DFT results

crystal	system	method	remark	BE(Cu 2p3/2) relative to the Fermi edge with single-line experimental calibration [eV]	XPS chemical shift of Cu 2p3/2 from the substrate component [eV]
bare (100)-oriented copper surface	surface Cu atom (bonded to 8 Cu, and to C of the adsorbate; level with the adsorbate-free surface's top heavy atom; one of 4 alike) beside reacted W(CO)6 (split into C5O5W (on Cu) and CO (on Cu)), surface coverage 0.99 nm⁻²	RPBE ΔSCF on r2SCAN+rVV10 geometries	its lab check passed, but had no case like this; other products may be lower	932.89	0.08